DFT results

Within MACE-MPA-0 (machine-learned potential), molybdenum thallium oxide (MoTlO$_4$) [Cmmm] is found to have a K$_0$ of 161 GPa.

Within PET-OMat-S+D3(BJ) (machine-learned potential), ordered CdSn$_{0.5}$Ge$_{0.5}$P$_2$ [Aem2] is found to have a K$_0$ of 64 GPa.

Within GGA-PBEsol, the Ba-Mg-Ag compound Ba$_6$MgAg [I4/mmm] is found to have a K$_0$ of 13 GPa.

Within r²SCAN, MgZn2SSe2 [Imm2] is found to have a K$_0$ of 63 GPa.

Within DFT-LDA, Fe2PtPdNi4 [P4/mmm] is found to have a K$_0$ of 243 GPa.

the Ti-Mg compound Ti$_2$Mg$_5$ [R$\bar{3}$m] was studied in EAM (force field), where its K$_0$ equals 52 GPa.

Within PET-OMat-S (machine-learned potential), the Ca-Ti-Ir-Al compound CaTiIrAl [F$\bar{4}$3m] is found to have a K$_0$ of 118 GPa.

Within MACE-MPA-0 (machine-learned potential), SrHOBr [P6$_3$mc] is found to have a K$_0$ of 35 GPa.

Within GGA-PBEsol, CaZnGe [P63/mmc] is found to have a K$_0$ of 55 GPa.

Within PET-OMat-S (machine-learned potential), FeTi2Si2 [C2/m] is found to have a K$_0$ of 161 GPa.

In the lab, BaBiO3 (C2/m) shows a bulk modulus of 157 GPa (high-pressure X-ray diffraction). Within PET-OMAD-S (machine-learned potential), cubic perovskite barium bismuthate (at a pressure of 2 GPa) is found to have a K$_0$ of 122 GPa.

Within MACE-MPA-0 (machine-learned potential), Mg4SSe3 [Pmm2] is found to have a K$_0$ of 50 GPa.